Calculated properties

[DFT (PBEsol)] As4In4SeZn (No. 160): formation energy = -0.3 eV per atom
[DFT (PBEsol)] lithium gallium diselenide (LiGaSe2) (No. 115): bulk modulus = 42 GPa
[DFT (r2SCAN)] Mn2Fe4AlIn5 (I4/mmm): formation energy = 0.2 eV per atom
[DFT (PBEsol)] Ag4GaPt2Si (No. 187), in the unit cell of Mg4Pt2GaSi: resistivity from phonons at 300 K (in the basal plane) = 30.04 μΩ cm, resistivity from phonons at 300 K (along c) = 86.13 μΩ cm, electron-phonon coupling constant λ = 1.335, electrons' mean free path at 300 K = 3.063 nm